{"compound": "La2NBi", "space_group": "P4/nmm", "method": "r²SCAN", "average volume per atom [Å^3/atom]": 28}
{"compound": "ordered Rb0.5Cs0.5AgTe", "space_group": "P-3m1", "method": "GGA-PBEsol", "average volume per atom [Å^3/atom]": 35}
{"compound": "In6AlSb7", "space_group": "R3m", "system": "uniaxial strain ∥ [0001]: +1%", "method": "PBEsol+D3", "average volume per atom [Å^3/atom]": 34}
{"compound": "YLuGe2O7", "space_group": "C2", "method": "GGA-PBEsol", "average volume per atom [Å^3/atom]": 14}